InGaZnO4 in the amorphous phase, nearest metal to an H on metal at an O vacancy holding one H (charge +1) / r²SCAN (remark: such values missed their lab check, which had only other elements; a learned potential made the glass; some sites aren't minima in HSE06; some sites include a lasting rearrangement of the glass) / mean magnitude of the ¹¹⁵In quadrupolar coupling constant C_Q over 9 sites where that atom is In 257 MHz / min abs(C_Q) for ¹¹⁵In over 9 sites where that atom is In 111 MHz / max. absolute ¹¹⁵In QCC (C_Q, 9 In sites) 397 MHz / ¹¹⁵In C_Q magnitude std. dev. (1σ, 9 In sites) 94 MHz / size of the quadrupole coupling C_Q of ¹¹⁵In (mean over the 4 sites where it's bonded to 4 O and 1 H) 296 MHz / size of the quadrupole coupling C_Q of ¹¹⁵In (mean over the 4 sites where it's bonded to 5 O and 1 H) 190 MHz
In2O3 in the amorphous phase, nearest metal to an H on metal at an O vacancy holding two H (charge +2) / LAK on r2SCAN geometries (remark: such values missed their lab check, which had only other elements; a learned potential made the glass) / mean magnitude of the ¹¹⁵In quadrupolar coupling constant C_Q over 4 sites where that atom is In 231 MHz / min abs(C_Q) for ¹¹⁵In over 4 sites where that atom is In 82 MHz / max. absolute ¹¹⁵In QCC (C_Q, 4 In sites) 336 MHz / ¹¹⁵In C_Q magnitude std. dev. (1σ, 4 In sites) 107 MHz